DFT results

Compound & Case & Theory & Remark & Result \\
\hline
heterobilayer of HfSSe over HfSe2, stacked AbC BaC, with atomic planes S, Hf, Se from the bottom up in the upper layer & registry given bottom first, anions in caps, strained to a shared lattice constant a & HSE06-D3(BJ) on r²SCAN+rVV10 geometries & not checked against measurements & change in electrostatic potential from the bottom vacuum to the top vacuum -75.1 mV \\
a parallel bilayer of CdCl2 on HfSe2 in AbC BcA stacking & sites lettered from the bottom, anions in capitals, strained to a common lattice & HSE06-D3(BJ) on r²SCAN+rVV10 geometries & not checked against measurements & change in electrostatic potential from the bottom vacuum to the top vacuum 20.4 mV \\
a bilayer of PtSSe (Se-Pt-S from the bottom) on GaS midway between AbbA BcA and AbbA CaB stacking & sites lettered from the bottom, anions in capitals, strained to a common lattice & HSE06-D3(BJ) on r²SCAN+rVV10 geometries & not checked against measurements & change in electrostatic potential from the bottom vacuum to the top vacuum -843.8 mV \\
AbA BcB-stacked Janus bilayer WSSe (Se-W-S/S-W-Se) & layers pressed together at 8 GPa, registry given from bottom to top, anions as capital letters & rev-vdW-DF2 & not checked against measurements & change in electrostatic potential from the bottom vacuum to the top vacuum -162.8 mV; in-plane rigid-layer mode frequency 31.0 cm⁻¹; wavenumber of the rigid-layer breathing mode 55.6 cm⁻¹; splitting between the two highest valence bands at K 183 meV; atom-averaged electrostatic potential of the upper layer minus that of the lower layer -162.2 mV \\
bilayer of boron phosphide on MoSSe (Se-Mo-S from the bottom) in AbA Ac stacking & registry given bottom first, anions in caps, strained to a shared lattice constant a & rev-vdW-DF2 & not checked against measurements & change in electrostatic potential from the bottom vacuum to the top vacuum -563.5 mV \\
antiparallel AbC AccA stacking of a GaSe-prototype AlSe layer on a HfSe2 layer & registry given bottom first, anions in caps, strained to a shared lattice constant a & rev-vdW-DF2 & not checked against measurements & change in electrostatic potential from the bottom vacuum to the top vacuum 86.1 mV; in-plane rigid-layer mode frequency 15.0 cm⁻¹; wavenumber of the rigid-layer breathing mode 30.0 cm⁻¹ \\